Computed values

formula	symmetry	system	method	formation energy [eV]
Pb2ZrTiO6	Pmm2, no. 25	neutral O vacancy (next to 2 Zr), 30-atom supercell, referenced to the pure elements	DFT-PBEsol	5.19